Calculated properties

Calculations on EuMg$_5$Ga$_2$ in #71 with PBEsol+SOC yield a density of states within about 0.2 eV of the Fermi level of 0.840 states/eV per atom, a largest spin moment on one atom of 6.507 μB and a largest orbital moment on one atom, in size of 0.366 μB.

Calculations on Y2TaNbPb2 in P-4m2 with hybrid DFT (HSE06) (remark: without LO-TO splitting) yield a top optical phonon of 206 cm⁻¹.

Calculations on In$_6$PAs$_2$Sb$_3$ in #8 with PET-OMat-S (machine-learned potential) yield an energy of formation of -0.15 eV per atom.

Calculations on ScCuSe2 in R-3m with DFT (PBEsol) yield a volume of 24.3 Å³ per atom.